DFT results

PBEsol + harmonic transition-state theory on rescaled r2SCAN geometries and vibrations gives Cl migration by the interstitial mechanism in IrO2 in P42/mnm (at rest Cl takes a site of O and pushes that atom out, in the fastest direction, along [001], under 1 bar of Cl2, as if the solution stayed dilute and no compound formed) (remark: not checked against measurements; one saddle of the network is mostly a move of host atoms, with an assumed prefactor; an unconverged hop may be higher; a lower path may have been missed; reaching this path from the most stable site may cost more) a log10 P (permeability in atoms/m/s, T = 100 °C) of -66.3, a log10 P (permeability in atoms/m/s, T = 400 °C) of -29.0 and a log10 P (permeability in atoms/m/s, T = 800 °C) of -11.7.